First-principles data

| compound | space group | system | functional | result |
|---|---|---|---|---|
| Al4 As3 P1 | P-4m2 | - | LDA | lowest q = 0 optical phonon frequency ν_opt (minus sign if imaginary) 83.04 cm-1 |
| EuInAlGe2 | P3m1 | - | r2SCAN | lowest q = 0 optical phonon frequency ν_opt (minus sign if imaginary) 67.83 cm-1 |
| Be3ZnSe4 | P-43m | - | PBEsol | lowest q = 0 optical phonon frequency ν_opt (minus sign if imaginary) 102.2 cm-1; mean clamped-ion dielectric constant 6.407; orientationally averaged refractive index in the long-wavelength limit 2.531; double refraction (n_e − n_o) 0.000 |
| CaMgGe | F-43m | - | PET-OMat-S (machine-learned potential) | lowest q = 0 optical phonon frequency ν_opt (minus sign if imaginary) 194.1 cm-1; κ_l,avg (300 K) 3.453 W m-1 K-1; direction-averaged lattice contribution to the thermal conductivity at 300 K with every element isotopically pure 3.522 W m-1 K-1 |
| InGa3AsSb3 | R3m | - | PBEsol | lowest q = 0 optical phonon frequency ν_opt (minus sign if imaginary) 30.64 cm-1 |
| Ag1 Al1 Sn1 Te4 | I-4 | - | r2SCAN | lowest q = 0 optical phonon frequency ν_opt (minus sign if imaginary) 42.32 cm-1 |
| As1 Ga5 P1 Sb3 | R3m | +1% strain applied along the [11-20] axis | PET-OMat-S (machine-learned potential) | lowest q = 0 optical phonon frequency ν_opt (minus sign if imaginary) 34.17 cm-1 |
| Al1 Pd1 Sb1 | F-43m | - | optPBE-vdW | lowest q = 0 optical phonon frequency ν_opt (minus sign if imaginary) 150.0 cm-1 |
| Ag1 Sc1 Y2 | P4mm | - | PET-OMat-S (machine-learned potential) | lowest q = 0 optical phonon frequency ν_opt (minus sign if imaginary) 83.64 cm-1 |
| Au1 Ca1 Ge1 | P-6m2 | in the BaAuGe lattice | r2SCAN | lowest q = 0 optical phonon frequency ν_opt (minus sign if imaginary) 27.93 cm-1 |
| Pd1 Ta1 | P4/nmm | (001) plane strained biaxially by -3% | HSE06 | lowest q = 0 optical phonon frequency ν_opt (minus sign if imaginary) 137.9 cm-1 |
| KLiZrF6 | P312 | - | HSE06 | lowest q = 0 optical phonon frequency ν_opt (minus sign if imaginary) 85.23 cm-1 |